PET-OMAD-S (machine-learned potential) predicts that GeTi3O8 [R3m] (+3.6% (0001) biaxial strain) has an average volume per atom of 24 Å³/atom.